Benchmark for MgF2 (P42/mnm)

Lattice thermal conductivity at 300 K. Experiment gives 14.6 W/(m K) (thermal conductivity, 329 K) and 15 W/(m K) (thermal conductivity, 293 K). Calculations give 22.75 W/(m K) with Boltzmann equation in PET-MAD, on a structure that the potential relaxed and DFT didn't, by the Boltzmann equation in a learned potential.